DFT results

* Ti3Ge2(100) slab (P4/mbm), 10.1 Å film: MS0 (remark: doubtful: it includes the strain energy of another functional's geometry) surface energy γ 2.41 J m⁻²